In2NP (space group P3m1, trigonal) was studied in hybrid DFT (HSE06), where its calculated E_gap equals 0.00 eV.
In4GaAl3Sb8 (space group P-4m2, tetragonal) was studied in BLYP, where its calculated E_gap equals 0.00 eV.
Within DFT (LDA), CaLa2SnO6 (space group R3, rhombohedral) is found to have a calculated E_gap of 4.04 eV.
Within HISS, Zr2RuCo3 (space group R-3m) is found to have a calculated E_gap of 0.00 eV.